At the r2SCAN level, Zr3Sn (I-4) shows a volumetric mass density of 6.93 g/cm³, an E_hull (compound itself excluded from the hull) of 45 meV/atom, an atomisation energy per atom of 5.46 eV per atom and an electronic density of states at the Fermi level N(E_F) of 1.12 per eV per atom.

At the r2SCAN level, Ga₂Mn (P4/mmm) shows a volumetric mass density of 6.59 g/cm³, an E_hull (compound itself excluded from the hull) of 20 meV/atom, an atomisation energy per atom of 3.13 eV per atom and an electronic density of states at the Fermi level N(E_F) of 0.50 per eV per atom.

According to HSEsol, Ca8Y7Bi8ZrSe32 (C2/m) has a volumetric mass density of 5.61 g/cm³.

At the r2SCAN level, La₃Ge₅ (Fdd2) shows a volumetric mass density of 6.43 g/cm³, an E_hull (compound itself excluded from the hull) of -19 meV/atom, an atomisation energy per atom of 4.75 eV per atom and an electronic density of states at the Fermi level N(E_F) of 0.49 per eV per atom.

At the r2SCAN level, monazite-type CaSO₄ shows a volumetric mass density of 3.17 g/cm³, an E_hull (compound itself excluded from the hull) of 14 meV/atom and an atomisation energy per atom of 5.11 eV per atom. Experiment gives CaSO4 (Cmcm) a cohesive energy of 2887.8 kJ/mol (298 K, standard enthalpy of atomisation). Experiment gives CaSO4 (anhydrite, Cmcm) a density of 2.9 g/cm³.

According to r2SCAN, ordered Zr₀.₂₅Ti₀.₇₅N (Cmmm) has a volumetric mass density of 5.94 g/cm³, an E_hull (compound itself excluded from the hull) of 53 meV/atom, an atomisation energy per atom of 6.75 eV per atom and an electronic density of states at the Fermi level N(E_F) of 0.42 per eV per atom.

According to r2SCAN+rVV10, cubic perovskite ZrBaO₃ has a volumetric mass density of 6.22 g/cm³, an E_hull (compound itself excluded from the hull) of -54 meV/atom and an atomisation energy per atom of 7.00 eV per atom. In experiments on ZrBaO3 (Pm-3m), the density is 6.26 g/cm³ (cubic, theoretical (X-ray) density).

According to r2SCAN, Sr24Hf5ZrO36 (P-3) has a volumetric mass density of 5.88 g/cm³, an E_hull (compound itself excluded from the hull) of 66 meV/atom and an atomisation energy per atom of 5.98 eV per atom.

At the r2SCAN+rVV10 level, Bi₂Pb₄S₇ (R-3m) shows a volumetric mass density of 7.19 g/cm³, an E_hull (compound itself excluded from the hull) of 18 meV/atom and an atomisation energy per atom of 3.57 eV per atom.

At the r2SCAN level, Ga₃NiY (Pnma) shows a volumetric mass density of 6.95 g/cm³, an E_hull (compound itself excluded from the hull) of 15 meV/atom, an atomisation energy per atom of 4.08 eV per atom and an electronic density of states at the Fermi level N(E_F) of 0.34 per eV per atom.

According to r2SCAN, Tm₂Ra₃O₆ (I4/mmm) has a volumetric mass density of 8.77 g/cm³ and an E_hull (compound itself excluded from the hull) of 21 meV/atom.

At the r2SCAN+rVV10 level, Sc5As3 (Pnma) shows a volumetric mass density of 4.76 g/cm³, an E_hull (compound itself excluded from the hull) of -7 meV/atom, an atomisation energy per atom of 5.05 eV per atom and an electronic density of states at the Fermi level N(E_F) of 0.70 per eV per atom.